crystal & symmetry & case & observed & theory & IP [eV] \\
\hline
Pb$_{3}$S$_{2}$Se & P-3m1, #164 & (10-10)-oriented surface, 11.0 Å film & - & TPSS & 4.79 \\
monoclinic ZrO2 & P21/c & (010) surface, 5.2 Å film & - & RPBE & 3.48 \\
intermetallic Rb$_{3}$Bi & P6$_{3}$/mmc, #194 & (0001)-oriented surface, 17.4 Å film & - & DFT (r2SCAN) & 2.12 \\
lithium niobite (LiNbO$_{2}$) & - & (11-20)-oriented surface, 5.8 Å film & - & DFT (PBEsol) & 2.87 \\
cristobalite-type germanium oxide & P4$_{1}$2$_{1}$2, #92 & (001)-oriented surface, 11.0 Å film & - & DFT (PBEsol) & 8.13 \\
SnS & Pnma & (010) surface, 4.0 Å film & SnS (Pnma): ionisation energy 4.71 eV (single crystal, 300 K, XPS) & DFT (r2SCAN) & 5.32 \\
BaZrO3 & I4/mcm & (100) surface, 6.0 Å film & - & DFT (PBE) & 4.72 \\
beta-gallia & - & (100)-oriented surface, 11.9 Å film & - & DFT (PBEsol) & 7.07 \\
cubic indium mononitride & - & (110)-oriented surface, 14.3 Å film & - & hybrid DFT (HSE06) & 5.80 \\
Bi$_{2}$GaSbTe$_{6}$ & Cm, #8 & 2D sheet, 2 layers & - & DFT (LDA) & 5.11 \\
magnesium zinc oxide MgZnO$_{2}$ & P3m1, #156 & (11-20)-oriented surface, 9.8 Å film & - & WC & 5.76 \\
InAlO3 & R3c & (11-20) surface, 7.7 Å film & - & PBE+D3 & 6.69 \\